Simulation summary

crystal	space group	case	method	remark	result
4H-silicon carbide	-	defect pair of a Sc dopant on a Si site and a Cl dopant on a C site (Sc_Si–Cl_C), 4H polytype, charge +1, spin 1/2, on the quasi-cubic site of C and the quasi-cubic site of Si, about Cs symmetry, nucleus: C with 4 Si at 1.87 to 1.89 Å, 3.1 Å from the atom with the most spin	DFT-HSE06	-	carbon-13 contact hyperfine coupling 29.6 MHz; dipolar part of the ¹³C hyperfine interaction, (A∥ − A_iso)/2 1.50 MHz; local spin population from Voronoi analysis 0.028 electrons; l = 0 projected spin population in the atom's PAW sphere 0.004 electrons; spin-up minus spin-down p occupation in the atom's PAW sphere 0.005 electrons
Ta₄₈C₁₂N₄₀ in amorphous form	-	amorphized by a melt-quench cycle	DFT-PBEsol	some light atoms bonded to each other; a learned potential made the glass	typical nearest C–C distance 3.09 angstrom; typical separation between each C atom and its closest N atom 2.79 angstrom; typical separation between each C atom and its closest Ta atom 2.10 angstrom; typical nearest N–N distance 2.67 angstrom; typical separation between each N atom and its closest Ta atom 2.03 angstrom; typical nearest Ta–Ta distance 2.86 angstrom
bare Ru(0001)	-	band of the Co-C stretch of CH bonded to two C and Co (mixed with the skeletal bend at CH bonded to two C and Co; one mode per cell) at the reacting site after the step CoCp(CO)2 → Co(C5H5)(CO)* + CO*, 1.0 nm² cell	rev-vdW-DF2	the product may have lower forms	d_avg of the bonds involved in the stretching mode 2.090 angstrom
bulk MnCl2	R-3m	etch reaction MnCl2(s) + 2 PF3(g) → MnCl2(PF3)2(g)	HSE06-D3(BJ)//r²SCAN+rVV10	only r2SCAN+rVV10 has a lab check's verdict	overall reaction energy, normalised to the number of atoms removed 1.77 eV
amorphous In-Ga-Zn oxide (In:Ga:Zn = 1:1:2)	-	O atom (bonded to 1 Ga and 2 Zn; 3.97 Å from the defect) at interstitial H (charge +1; as a hydroxyl; nearest metals Zn at 2.4 Å, Zn at 2.6 Å, Ga at 2.6 Å, In at 2.8 Å and Ga at 2.8 Å)	LAK on r²SCAN geometries	such values missed their lab check; a learned potential made the glass	NQCC C_Q for ¹⁷O 3.93 MHz
amorphous oxide of In and Ga in the atomic ratio 3:1	-	In atom (bonded to 6 O; to 5 O without the defect; 3.18 Å from the defect) at interstitial H (charge -1; as H on metal; nearest metals In at 1.9 Å, In at 1.9 Å, In at 2.4 Å, In at 3.1 Å and In at 3.2 Å)	DFT-r2SCAN	such values missed their lab check, which had only other elements; a learned potential made the glass; usually not the lowest form at this charge	nuclear quadrupole interaction constant C_Q(¹¹⁵In) -264 MHz; EFG asymmetry parameter η 0.49
gas-phase dissociation CoH(iPr-amd) → CoH + iPr-amd	-	iPr-amd: N,N'-diisopropylacetamidinato	r²SCAN-D4//ωB97X-D3(BJ)	not checked against measurements; the double hybrid and the other functionals disagree	ΔE_diss(0 K) 3.46 eV
one adsorbed Zn atom on an Os(0001) substrate	-	-	DFT-PBEsol	the same calculation in r2SCAN+rVV10 missed its lab check on metal adatoms	ΔE_ads from the free atom (negative = exothermic) -2.001 eV
loss of one H atom from adsorbed CH₂CF₂ to the Ir(100) surface, leaving CHCF₂* and H*	-	-	RPBE//rev-vdW-DF2	not checked against measurements	reaction energy for separately adsorbed reactants and products -0.06 eV
mixed H/I-terminated Si(110), made from the one-H-per-top-Si-atom surface by replacing 4.8 H per nm² with I	-	surface area of 1.25 nm² per cell	HSE06//r²SCAN+rVV10	r2SCAN+rVV10 missed its lab check on level shifts	HOMO level of the slab's upper half relative to vacuum -5.50 eV; CBM of the slab's upper half vs. vacuum -4.01 eV
Zr at the Al/TiN coincidence phase boundary with (111) planes facing each other and Ti-terminated TiN	-	1 solute per 0.90 nm², 13:12 surface unit cell match, twist angle 16.1°, TiN strain -1.7% and -1.7%	DFT-r2SCAN	not checked against measurements; an idealized interface, with no sites tried inside the TiN; may depend on the cell's size; the fracture surfaces are metastable; the conductor would break within itself first	fracture-surface segregation energy of a solute from a substitutional site in bulk Al to the TiN fracture surface, negative if bound 1.67 eV
amorphous oxide of In and Zn in the atomic ratio 1:2	-	In atom (with a share of the trapped electrons; neighbours O at 2.09, 2.09, 2.10 and 2.20 Å; nearest metal In at 2.79 Å; 5.31 Å from the defect) at interstitial H (charge -1; as a hydroxyl; nearest metals Zn at 2.3 Å, Zn at 2.4 Å, In at 2.8 Å, Zn at 3.0 Å and In at 3.0 Å)	HSE06 ΔSCF on r²SCAN geometries	not checked against measurements; a learned potential made the glass; it may ionize in a larger cell; metals trap two of the electrons, and in HSE06 such forms are almost never as stable as charge +1; without the cell's charged background, about 0.2 eV higher per unit of positive charge	In 3d binding energy relative to the average for indium in the defect-free film -0.32 eV
*SiH₃N(C(CH₃)(NCH₃))(CH₃) → *SiH₂N(C(CH₃)(NCH₃))(CH₃) + *H on CoSi₂(110) (Co/Si-term.)	-	-	RPBE//rev-vdW-DF2	not checked against measurements	reaction energy for separately adsorbed reactants and products -1.25 eV
aqueous oxidation of the Si-H bond of Si(OH)3-H by peracetic acid with HF	-	3 explicit H2O added, c(etchant) = 1 mol/L, etchant parts already associated, alternative path other than the lowest, multistep oxidation	PBE0-D3(BJ)/SMD//B3LYP-D4	this method missed its lab check	maximum Gibbs energy rise from the reactants or any minimum to a later transition state at 25 °C 80.5 kJ/mol
MoOI₂_ads → MoOI_ads + I_ads on silicon-terminated Mo₅Si₃(110)	-	-	harmonic transition-state theory on r²SCAN+rVV10//rev-vdW-DF2	the same calculation in rev-vdW-DF2 missed its lab check on barriers; the barrier may be too low, as DFT didn't follow the whole path	log₁₀ of the forward rate constant kf (s⁻¹) at 200 °C 0.4; log₁₀ of the forward rate constant kf (s⁻¹) at 300 °C 2.7; log₁₀ of the forward rate constant kf (s⁻¹) at 400 °C 4.3; log10 kb (s⁻¹ per site, unit coverages) at 300 °C 1.6
PbSe	Fm-3m	cleavage on the (111) plane, cut between atomic planes 1.78 Å apart, with Se outermost on one side and Pb on the other	DFT-r2SCAN	-	cohesive stress at a rigid separation of 0.15 Å 4.20 GPa; cohesive stress at a rigid separation of 0.3 Å 7.58 GPa; cohesive stress at a rigid separation of 0.45 Å 10.1 GPa; cohesive stress at a rigid separation of 0.6 Å 11.9 GPa; cohesive stress at a rigid separation of 0.8 Å 13.1 GPa; cohesive stress at a rigid separation of 0.96 Å 13.4 GPa
rhodium	Fm3̄m	(111) cleavage with Pd replacing Rh atoms at the fracture plane, palladium sheet concentration 4.0/nm², equivalent to 1 in every 4 primitive planar cells, neutral supercell, split at an interlayer distance of 2.19 Å	PBEsol on rescaled r²SCAN geometries	not checked against measurements; may be of another magnetic state	rigid ΔW_sep per Pd atom (doped minus pure crystal) -0.42 eV; peak cohesive stress in unrelaxed cleavage, approximated by the stress at r2SCAN's peak-stress opening 35.6 GPa; relative change in peak traction compared with the pure crystal, estimated at the r2SCAN peak opening -6.0 %
Mo2C	Pbcn	Cl migration by the interstitial mechanism, at the highest saddle for diffusion in three dimensions, Cl next to 4 Mo and 3 C, host C displaced off the lattice sites	DFT-r2SCAN	rough, from a coarse k-mesh	V_rel 22.1 Å^3
H/Ge(100)-(2×1) (1 ML, one H per dimer atom)	-	Cl atom (in ClFH; bonded to H and F) of reacted ClF3 (split into ClF (on H) and 2 × F (on Ge)), adsorbed at a surface density of 0.78 × 10¹⁴ per cm²	r²SCAN ΔSCF on r²SCAN+rVV10 geometries	other products may be lower; less sure, as electrons probably drifted into a level that the hole pulls down	Cl 2p3/2 binding energy (referenced to the vacuum level of the adsorbate-free surface, calibrated to one measured line) 203.79 eV
reaction MoCp(CO)2(NO)(g) + 7/2 O3(g) → Mo(s) + 4 CO2(g) + 3 CO(g) + 1/2 N2(g) + 5/2 H2O(g)	-	-	optB88-vdW//rev-vdW-DF2	this method missed its lab check, putting depositions too far uphill	electronic contribution to the reaction energy -25.08 eV; reaction free energy at 200 °C with each gas at 1 bar -28.85 eV; reaction free energy at 300 °C with each gas at 1 bar -29.63 eV; reaction free energy at 400 °C with each gas at 1 bar -30.40 eV
AbC AbC-stacked parallel CdCl₂-on-ZrSe₂ heterobilayer	-	atomic planes listed from the bottom, A/B/C for anions, layers strained to share one in-plane unit cell	optB86b-vdW	not checked against measurements	VBM relative to the vacuum level above -5.686 eV; CBM vs. vacuum (top surface) -5.225 eV
zinc-blende GaP	F-43m	S on P's site next to a vacancy of Ga, in its lowest form at each charge	DD-r²SCAN	not checked against measurements	V_rel (q = -1, EF = VBM) -9.2 Å^3; relaxation volume ΔV_rel of the -1 charge state, Fermi energy at the conduction band edge -6.3 Å^3; (dE_f/dε_∥)_min over orientations, (001) biaxial strain, tension positive, q = -1, EF = E_VBM 37 meV/%; max. slope of formation energy vs. (001) biaxial tensile strain across orientational variants of the defect, q = -1, EF = VBM 71 meV/%; strain sensitivity of the defect formation energy under [110] uniaxial tensile stress, signed minimum over orientations (q = -1, Fermi level at VBM) 9 meV/%; max. dE_f/dε over orientations (uniaxial stress ∥ [110], tensile ε > 0, q = -1, EF = E_VBM) 60 meV/%
atomic N adsorbate on the Si-terminated NbSi₂ (101̄2) facet	-	adsorbate density 9.8 N nm⁻² (10/cell), lowest-energy position of the weakest-bound atom, remaining adsorbates on the surface	rev-vdW-DF2	the layer reconstructs the surface, and other reconstructions may be lower	N z-coordinate relative to the top atoms of the clean slab (positive towards vacuum) 1.13 angstrom; shortest N–Si distance 1.72 angstrom; shortest N–Nb distance 2.24 angstrom; distance between N and its nearest N neighbour in the adsorbed layer 2.80 angstrom; Bader net atomic charge Q(N) -2.02 e
As-doped wurtzite Al₀.₆₇Sc₀.₃₃N (8.33% anion substitution)	-	single-domain, fully relaxed Al₃₂Sc₁₆N₄₄As₄ supercell, one special quasi-random structure	DFT-r2SCAN	the same calculation in r2SCAN+rVV10 missed its lab check	d33 piezoelectric coefficient 9.7 pm/V; d31 piezoelectric coefficient -3.8 pm/V; d15 piezoelectric coefficient -2.6 pm/V; substrate-clamped piezoelectric response d33,f along c 6.48 pm/V